Computed values

HfO$_{2}$ (Pca2$_{1}$), C–Mg defect pair (C$_{O}$–Mg$_{Hf}$), charge +1, spin 1/2, on the O site with 3 Hf at a mean 2.10 Å, about C1 symmetry, nucleus: Hf with 7 O at 2.10 to 2.29 Å, 2.99 Å from the atom with the most spin
functional: r²SCAN on HSE06 geometries
remark: the electron may be partly the host's own; the isotropic part lacks core polarization
isotropic ¹⁷⁷Hf hyperfine coupling a: 37.5 MHz
axial ¹⁷⁷Hf hyperfine coupling b (A∥ = a + 2b): 1.79 MHz

HfZrO$_{4}$ (Pc), F–W defect pair (F$_{O}$–W$_{Hf}$), polar orthorhombic phase, Hf and Zr in alternate (001) planes, charge +1, spin 1, on the O site with 2 Hf and 1 Zr at a mean 2.11 Å, about C1 symmetry, nucleus: Hf with 7 O at 2.03 to 2.24 Å, 3.42 Å from the atom with the most spin
functional: DD-PBE0 on HSE06 geometries
remark: hardly checked against measurements for such a metal; the isotropic part lacks core polarization
isotropic ¹⁷⁷Hf hyperfine coupling a: 9.49 MHz
axial ¹⁷⁷Hf hyperfine coupling b (A∥ = a + 2b): 0.45 MHz

HfSiO4 (I41/amd), F on O's site next to a vacancy of O, charge 0, spin 1/2, about Cs symmetry, nucleus: Hf with 6 O at 2.09 to 2.26 Å and 1 F at 2.27 Å, 3.05 Å from the atom with the most spin
functional: PBEsol on HSE06 geometries
remark: hardly checked against measurements for such a metal; this charge is never the stable one; the orbital term is left out, and may be large; the isotropic part lacks core polarization
isotropic ¹⁷⁷Hf hyperfine coupling a: 122 MHz
axial ¹⁷⁷Hf hyperfine coupling b (A∥ = a + 2b): 9.01 MHz